DFT results

* strontium dioxide (SrO2) [Cmce, no. 64]: rev-vdW-DF2 volumetric mass density 4.54 g/cm^3, energy above the convex hull of competing phases 22 meV atom⁻¹ [measured: SrO2 (tetragonal, I4/mmm): density = 4.71 g/cm³ (X-ray density)]
* IrLi3 [Fm-3m, no. 225]: optB86b-vdW computed E_g 0.00 eV
* LaHfSi4C2N5 [Cmc21], temperature: 300: DFT (r2SCAN) c-axis phonon thermal conductivity κ_ph at T = 300 K (Boltzmann transport equation, r²SCAN meta-GGA) 4.76 W/m·K
* La2W3O12 [C2/c], temperature: 300: Boltzmann equation in PET-MAD, on a structure that the potential relaxed and DFT didn't average lattice thermal conductivity at 300 K from the Boltzmann transport equation with a machine-learned potential 1.20 W/m·K, κ_ph at 300 K along the most thermally conductive direction, from the BTE using a machine learning potential (MLP) 1.30 W/m·K, LTC in the most thermally resistive direction at 300 K from the phonon Boltzmann equation with MLIP force constants 1.11 W/m·K, lattice thermal conductivity anisotropy ratio κ_max/κ_min at 300 K (BTE, machine-learned potential) 1.17, isotropic average of κ_l at 300 K in the absence of isotopic disorder (MLFF-based Boltzmann transport calculation) 1.21 W/m·K, MLIP-BTE average phonon linewidth normalized by frequency at 300 K 3.71 %
* Cs2MgGeTe4 [I-42m], (110) surface: r2SCAN+rVV10 (remark: may be polar) surface energy γ 0.67 J/m2
* Ti4C2ON [R-3m, no. 166]: DFT (r2SCAN) net magnetic moment μ 0.00 μ_B/atom
* V2TiO7 [Cc, no. 9]: r2SCAN+U+rVV10 net magnetic moment μ 0.00 μ_B/atom
* Hg2Mg2Te3I2 [P-3m1, no. 164]: r2SCAN+rVV10 mean atomic volume 32.9 Å^3/atom
* Hf4Be2GeSiTe2 [Pmm2]: r2SCAN+rVV10 mean atomic volume 19.0 Å^3/atom
* PtSi2P2 [C2/c, no. 15]: DFT (r2SCAN) G-modulus 84 GPa, Young's modulus 209 GPa
* dititanium trioxide (Ti2O3) [Immm, no. 71]: r2SCAN+U with independent particles and r2SCAN+U's gap spread in the absorption edge across light polarizations 0.10 eV, IPA optical dielectric constant 5.36, abs. coeff. (589 nm) 1.79 per μm, theoretical maximum solar cell efficiency for a film 30 nm thick 1.6 % [measured: Ti2O3 (R-3c): electronic permittivity = 27.7 (along c, IR reflectance oscillator fit)]
* Bi3TlK2 [P-3m1, no. 164]: r2SCAN+rVV10 volumetric mass density 6.52 g/cm^3, energy above the convex hull of competing phases 52 meV atom⁻¹, E_coh per atom 2.26 eV atom⁻¹, DOS at the Fermi level 0.053 per eV per atom
* As2SeS2 [C2/c]: HSE06+D3 maximum phonon frequency ω_max at Γ (HSE06, no NAC) 399 cm⁻¹, HSE06 Raman efficiency of the most intense line between 150 and 450 cm⁻¹ 2620.6 10⁻⁹ per cm and steradian, fraction of the full spectrum's integrated Raman intensity due to the strongest line from 150 to 450 cm⁻¹, calculated with HSE06 34 %, HSE06 differential Raman cross section per unit volume summed over all non-LO lines between 150 and 450 cm⁻¹ 7007.2 10⁻⁹ per cm and steradian
* palladium aluminate (PdAl2O4) [I-42d, no. 122], (211) surface plane: DFT (r2SCAN) (remark: may be polar) surface energy γ 1.36 J/m2
* Nb3Ti2Hf [Cmmm, no. 65], (130) surface plane: DFT (PBEsol) surface energy γ 2.13 J/m2
* CoLaCaN2 [Pnma, no. 62]: DFT (r2SCAN) formation enthalpy -1.04 eV atom⁻¹
* auricupride (AuCu3): DFT (r2SCAN) current spin polarisation (positive for majority spin) 0.00 %, lowest intraband plasma frequency over all polarization directions 7.58 eV, plasma frequency maximized over polarization directions 7.58 eV, ρ_0λ 9.4 10⁻¹⁶ Ω m², best-axis ρλ product 9.4 10⁻¹⁶ Ω m², resistivity scaling figure of merit ρ_0 × λ (worst axis) 9.4 10⁻¹⁶ Ω m²
* TaBaO3 [Pm-3m, no. 221]: G₀W₀@r2SCAN G0W0/r2SCAN relative band narrowing at E_F 8 %, occupied quasiparticle bandwidth from one-shot GW on r2SCAN 1.13 eV, Z(E_F) from r2SCAN-based G0W0 0.66
* Ag2BeGeSe4 [I-4]: DD-RSH-CAM with spin-orbit coupling computed DD-RSH-CAM minimum direct gap minus fundamental gap 0.01 eV
* Rh2Ir [P63/mmc]: DFT (PBEsol) volumetric mass density 16.08 g/cm^3, DOS at the Fermi level 1.23 per eV per atom
* Ru2Si [Pnma, no. 62]: DFT (r2SCAN) volumetric mass density 9.81 g/cm^3, energy above the convex hull of competing phases 39 meV atom⁻¹, E_coh per atom 6.15 eV atom⁻¹, DOS at the Fermi level 0.73 per eV per atom [measured: density = 9.75 g/cm³ (orthorhombic)]
* VTiC2 [R-3m, no. 166]: DFT (r2SCAN) net magnetic moment μ 0.00 μ_B/atom
* neodymium heptatantalate (NdTa7O19) [P1, no. 1], temperature: 300: DFT (r2SCAN) c-axis phonon thermal conductivity κ_ph at T = 300 K (Boltzmann transport equation, r²SCAN meta-GGA) 2.05 W/m·K
* BiPbIn [P6_3mc, no. 186]: r2SCAN+rVV10 mean atomic volume 30.0 Å^3/atom
* Pd9Ti7Sb9 [C2, no. 5]: DFT (r2SCAN) (remark: the magnetic order is undecided) largest atomic magnetic moment 0.84 μ_B, magnetization 0.02 T, spin polarization ratio at the Fermi energy (absolute value) 22 %
* K3NaMo2O8 [P-3m1], gap: G0W0: G₀W₀@r2SCAN computed E_g^dir (G0W0, no excitonic effects) 7.61 eV
* Hf5Si3B [P6_3/mcm, no. 193], gap: HSE06, wavelength: 365, period: 100, width: 30, height: 150: PBEsol, with independent particles index of refraction of the film at 365 nm 2.89, thin-film extinction coefficient (k) at λ = 365 nm 2.64
* Pa4Cu2O11 [C2/c, no. 15]: r2SCAN+U computed E_g^dir 2.34 eV
* TcZrHf2O [P4/mmm, no. 123], (001) surface plane: DFT (PBEsol) surface energy γ 1.54 J/m2
* SiPOF5 [P21/m]: r2SCAN+rVV10 mean atomic volume 15.6 Å^3/atom
* aluminium orthovanadate (AlVO4) [P-1, no. 2]: r2SCAN+rVV10 formation enthalpy -2.89 eV atom⁻¹
* nickelous oxide (NiO) [Fm-3m, no. 225], temperature: 300, mass of: O, mass: 4.0: Boltzmann equation in r2SCAN+U, with O's mass set to 4 (remark: without scattering by spins) lattice thermal conductivity along the b axis at 300 K (BTE, r2SCAN+U) with the atomic mass of one element modified 88.31 W/m·K, phonon thermal conductivity in the c direction at 300 K from the BTE with r2SCAN+U force constants and an artificial mass for one element 88.31 W/m·K